Compound & Symmetry & Case & Theory & d$_{max}$ from Ba to its first coordination shell [Å] & Mean transverse normal strain [%] \\
\hline
Ba2SnPbO6 & C2/m & -1% uniaxial strain along [100] & hybrid DFT (HSE06) & 3.225 & 0.266 \\
B2 Ba2 Cd1 O6 & C2/m, No. 12 & uniaxially strained by +2% along [010] & DFT (r2SCAN) & 2.921 & -0.739 \\